{"compound": "MnFeNiGa", "space_group": "F-43m", "system": "at 2.5 GPa", "method": "PBEsol+DMFT", "largest lasting moment of a d shell in the paramagnet [μB]": 3.117, "largest instantaneous moment of a d shell [μB]": 3.373}
{"compound": "La3Ni2", "space_group": "Fmmm", "method": "PBEsol+DMFT", "largest lasting moment of a d shell in the paramagnet [μB]": 0.082, "largest instantaneous moment of a d shell [μB]": 1.028, "mass enhancement of the quasiparticles": 1.137}
{"compound": "tetragonal ordered MnFe2Al1.5In1.5", "space_group": "I4/mmm", "method": "PBEsol+DMFT", "largest lasting moment of a d shell in the paramagnet [μB]": 2.707, "largest instantaneous moment of a d shell [μB]": 3.059}
{"compound": "monoclinic titanium ruthenium silicide Ti2RuSi2", "space_group": "C2/m", "method": "PBEsol+DMFT", "largest lasting moment of a d shell in the paramagnet [μB]": 0.150, "largest instantaneous moment of a d shell [μB]": 1.626, "mass enhancement of the quasiparticles": 1.170}
{"compound": "orthorhombic intermetallic ZrPdLi", "space_group": "Fmm2", "method": "PBEsol+DMFT", "largest lasting moment of a d shell in the paramagnet [μB]": 0.009, "largest instantaneous moment of a d shell [μB]": 0.783, "mass enhancement of the quasiparticles": 1.006}
{"compound": "orthorhombic NiS2 (nickel disulfide)", "space_group": "Pnnm", "method": "PBEsol+DMFT", "largest lasting moment of a d shell in the paramagnet [μB]": 0.437, "largest instantaneous moment of a d shell [μB]": 1.123, "mass enhancement of the quasiparticles": 1.822}
{"compound": "inverse Heusler Mn2RuSn", "system": "biaxial ε∥ = -1%, (111) plane", "method": "PBEsol+DMFT", "largest lasting moment of a d shell in the paramagnet [μB]": 3.624, "largest instantaneous moment of a d shell [μB]": 3.773}
{"compound": "tetragonal intermetallic Mn2Bi", "space_group": "P4/nmm", "method": "PBEsol+DMFT", "remark": "not the ground state", "largest lasting moment of a d shell in the paramagnet [μB]": 3.181, "largest instantaneous moment of a d shell [μB]": 3.414}
{"compound": "tetragonal yttrium niobium silicide YNbSi", "space_group": "P4/nmm", "method": "PBEsol+DMFT", "largest lasting moment of a d shell in the paramagnet [μB]": 0.073, "largest instantaneous moment of a d shell [μB]": 1.724, "mass enhancement of the quasiparticles": 1.030}
{"compound": "tetragonal scandium titanium oxide Sc4TiO4", "space_group": "I4/m", "method": "PBEsol+DMFT", "largest lasting moment of a d shell in the paramagnet [μB]": 0.388, "largest instantaneous moment of a d shell [μB]": 1.585, "mass enhancement of the quasiparticles": 1.170}
{"compound": "trigonal calcium manganese arsenide CaMn2As2", "space_group": "P-3m1", "system": "biaxial ε∥ = +2%, (0001) plane", "method": "PBEsol+DMFT", "remark": "not the ground state", "largest lasting moment of a d shell in the paramagnet [μB]": 4.100, "largest instantaneous moment of a d shell [μB]": 4.174}
{"compound": "orthorhombic intermetallic W2CuRh", "space_group": "Pmm2", "method": "PBEsol+DMFT", "largest lasting moment of a d shell in the paramagnet [μB]": 0.015, "largest instantaneous moment of a d shell [μB]": 1.262, "mass enhancement of the quasiparticles": 1.022}
{"compound": "orthorhombic intermetallic La4NiAl3", "space_group": "Pmm2", "system": "keeping the La4NiGa3 lattice", "method": "PBEsol+DMFT", "largest lasting moment of a d shell in the paramagnet [μB]": 0.062, "largest instantaneous moment of a d shell [μB]": 1.005, "mass enhancement of the quasiparticles": 1.034}
{"compound": "orthorhombic hafnium titanium aluminum carbide HfTi2AlC4", "space_group": "Pmmm", "method": "PBEsol+DMFT", "largest lasting moment of a d shell in the paramagnet [μB]": 0.037, "largest instantaneous moment of a d shell [μB]": 1.470, "mass enhancement of the quasiparticles": 1.016}
{"compound": "TaMoAs2", "space_group": "Imm2", "system": "-1% biaxial strain in the (100) plane", "method": "PBEsol+DMFT", "largest lasting moment of a d shell in the paramagnet [μB]": 0.098, "largest instantaneous moment of a d shell [μB]": 1.753, "mass enhancement of the quasiparticles": 1.062}
{"compound": "rhombohedral cobalt tin fluoride CoSnF6", "space_group": "R-3", "method": "PBEsol+DMFT", "largest lasting moment of a d shell in the paramagnet [μB]": 2.923, "largest instantaneous moment of a d shell [μB]": 2.936}